Relaxed structures from a DFT study of the aqueous cleavage of the Si-N bond of Si(NH2)3-NH2 (a cluster model of silicon nitride) by OH⁻; 6 further explicit waters

They can include metastable forms and fragments. Learned potentials proposed many of the starting structures.

The reactants' complex (21 H, 4 N, 7 O and 1 Si atoms, charge -1, singlet), relaxed in B3LYP-D4 in a continuum of water:
33
pbc="F F F"
N -0.336 -1.985 2.258
Si 0.002 -1.805 0.572
N -1.057 -0.553 0.084
N -0.286 -3.049 -0.598
N 1.717 -1.551 0.509
O 2.028 1.177 -0.36
O -1.913 1.892 -2.157
O 0.514 -1.845 -3.127
O 0.639 0.908 -2.703
O 0.389 0.637 3.401
O -1.851 2.735 0.406
O 0.481 2.382 1.38
H 0.231 -2.639 2.798
H -1.312 -2.071 2.541
H -1.109 -0.299 -0.899
H -1.147 0.28 0.661
H -1.256 -3.31 -0.779
H 0.284 -3.893 -0.547
H 2.259 -2.05 -0.195
H 2.238 -1.518 1.384
H 1.964 0.236 -0.064
H -2.118 2.656 -2.716
H -1.897 2.247 -1.226
H 0.537 -0.875 -2.947
H 0.238 -2.258 -2.275
H 1.137 1.045 -1.856
H -0.263 1.262 -2.524
H 0.418 1.284 2.632
H 0.144 -0.232 3.012
H -2.088 3.666 0.517
H -0.899 2.637 0.811
H 0.862 3.211 1.702
H 1.449 1.679 0.305

The products' complex (21 H, 4 N, 7 O and 1 Si atoms, charge -1, singlet), relaxed in B3LYP-D4 in a continuum of water:
33
pbc="F F F"
N 2.37 -0.036 -1.02
Si 1.771 -0.177 0.618
N 2.742 -1.434 1.309
N 1.945 1.424 1.322
N -3.92 0.753 0.463
O 0.221 -0.575 0.717
O 0.917 -1.91 -2.563
O 0.152 3.086 -0.122
O -1.446 0.89 -0.789
O -0.568 -2.813 -0.361
O -1.187 0.351 2.757
O -1.108 -0.125 -3.334
H 2.246 0.869 -1.475
H 3.331 -0.342 -1.174
H 2.381 -1.897 2.142
H 3.744 -1.284 1.415
H 2.885 1.822 1.292
H 1.596 1.521 2.277
H -4.02 -0.129 0.971
H -4.725 0.823 -0.163
H -0.648 0.004 1.984
H 0.396 -2.364 -1.861
H 1.455 -1.245 -2.05
H 0.817 2.554 0.391
H -0.5 2.405 -0.404
H -2.343 0.837 -0.348
H -0.839 0.319 -0.237
H -0.256 -1.969 0.107
H -0.162 -3.541 0.131
H -1.291 0.261 -2.443
H -1.54 1.197 2.445
H -4.022 1.5 1.155
H -0.393 -0.777 -3.153

An intermediate (21 H, 4 N, 7 O and 1 Si atoms, charge -1, singlet), relaxed in B3LYP-D4 in a continuum of water:
33
pbc="F F F"
N 0.95 -1.074 1.085
Si -0.137 -0.196 -0.013
N 0.054 -0.388 -1.768
N -1.292 0.998 0.621
N -1.417 -1.531 0.14
O 3.479 0.222 -1.209
O 0.287 3.166 -1.763
O -2.061 -1.819 2.788
O 2.152 -2.117 -2.217
O 1.143 1.145 -0.143
O 0.272 -0.29 3.645
O -2.417 2.228 -1.577
H 1.948 -0.919 0.958
H 0.782 -2.073 1.192
H 0.403 0.417 -2.287
H -0.751 -0.77 -2.26
H -2.073 1.753 -0.755
H -0.905 1.833 1.057
H -2.279 -1.315 -0.366
H -1.102 -2.43 -0.231
H 2.647 0.593 -0.815
H 0.64 2.456 -1.165
H -0.671 2.963 -1.804
H 3.181 -0.631 -1.588
H -1.347 -1.313 3.223
H 1.342 -1.54 -2.04
H 2.138 -2.782 -1.512
H -1.84 -1.735 1.8
H -2.03 0.629 1.22
H 1.377 1.516 0.719
H 0.559 -0.522 2.707
H -3.045 2.885 -1.243
H 0.013 0.642 3.599

An intermediate (21 H, 4 N, 7 O and 1 Si atoms, charge -1, singlet), relaxed in B3LYP-D4 in a continuum of water:
33
pbc="F F F"
N -1.703 -0.523 0.868
Si -0.432 -1.074 -0.233
N 0.031 -2.742 -0.35
N 0.779 -1.062 1.494
N -1.529 -1.046 -1.693
O -1.302 2.236 1.203
O -0.606 2.478 -1.541
O -3 1.169 -2.103
O 3.73 -1.356 0.452
O 0.567 0.117 -0.861
O 2.726 1.02 0.276
O 1.312 2.024 2.274
H -1.693 -0.859 1.83
H -2.654 -0.606 0.511
H 0.707 -3.217 0.239
H -0.261 -3.316 -1.135
H 0.446 -1.718 2.205
H 1.749 -1.321 1.278
H -1.008 -1.134 -2.568
H -2.461 0.315 -1.913
H -1.475 1.256 1.105
H -0.134 1.626 -1.348
H 1.408 0.44 -0.391
H -1.079 2.508 0.286
H -3.572 1.282 -1.33
H 3.395 -0.399 0.33
H 3.515 -1.804 -0.379
H -2.205 -1.813 -1.694
H 0.821 -0.137 1.934
H 3.151 1.64 -0.334
H -1.498 2.166 -1.819
H 1.869 1.709 1.497
H 0.407 2.141 1.91

An intermediate (21 H, 4 N, 7 O and 1 Si atoms, charge -1, singlet), relaxed in B3LYP-D4 in a continuum of water:
33
pbc="F F F"
N 1.622 0.902 1.796
Si 0.637 -0.142 0.775
N 0.607 0.195 -0.953
N 0.12 -1.733 1.311
N 2.504 -1.119 0.297
O -0.685 3.349 0.602
O -2.1 -2.558 -0.295
O -0.6 -1.799 -2.522
O -2.727 0.191 -2.744
O -3.001 -0.092 -0.141
O -0.828 0.666 1.157
O 2.177 3.211 0.355
H 1.106 1.341 2.559
H 2.497 0.539 2.17
H 2.375 -1.856 -0.402
H 0.001 0.972 -1.21
H 0.806 -2.466 1.475
H -0.522 -1.707 2.103
H 2.939 -1.562 1.11
H 3.199 -0.473 -0.087
H -0.78 2.384 0.814
H -2.9 0.129 -1.75
H -1.279 -2.405 0.239
H -1.179 -2.219 -1.844
H -0.118 -1.114 -1.979
H 2.393 2.952 -0.554
H -2.014 -0.464 -2.876
H -2.549 -1.652 -0.231
H -3.849 0.073 0.294
H 0.278 3.45 0.457
H -1.664 0.362 0.68
H 2.043 2.344 0.843
H 1.491 0.303 -1.447
